Calculations on the reaction H* + H* → H2(g) (recombinative desorption) with one atom from each of two neighbouring top atoms that aren't dimerised (SiH-H and SiH-H) on H-terminated Si(001)-(2×1) under −3.0% biaxial strain (2.22 nm² cell) with ωB97M-V//r2SCAN+rVV10 with a CCSD(T) cluster correction (remark: not checked against measurements) yield a reaction energy to the separated products of 0.20 eV, a reaction energy with products still adsorbed of 0.15 eV and a product desorption energy of 0.05 eV.